Calculated properties

| Crystal | Symmetry | Functional | Result |
|---|---|---|---|
| tetragonal GeSc2Te4 | I-4m2, tetragonal | r²SCAN | conduction-band effective mass 0.44 m₀ |
| cubic Sr2UCdO6 | Fm-3m, cubic | LDA+U | average volume per atom 14.9 A^3/atom |